| compound | case | theory | O Bader charge (ground state) [e] | final-state Bader charge of O, including the core-hole charge [e] |
|---|---|---|---|---|
| (0001) surface of α-quartz (SiO2) with 9.7 geminal silanol groups per nm² | surface O atom (bonded to 2 Si; 2.3 Å below the surface's top heavy atom; one of 7 alike) | r2SCAN on r2SCAN+rVV10 geometries | -1.63 | -0.91 |